Simulation summary

Compound  Method  Remark  Hopping diffusion barrier in the easiest direction [eV]
a single Ru adatom on Cu(111) under 3% of biaxial tension  RPBE  not checked against measurements  0.016